Computed values

A neutral oxygen monovacancy (V_O) in calcium ferrite-type strontium indate was studied in DFT-r2SCAN, where its change in total supercell magnetisation on introducing a vacancy equals 0.00 μ_B.